We ran r2SCAN+rVV10 on InGaBr2 (P21/m) and found that its m*_DOS,h is 0.59 m_0, its hole effective density of states (Nv) at room temperature is 1.1e+19 cm^-3 and its energy offset between the first and second valence bands is 0.99 eV.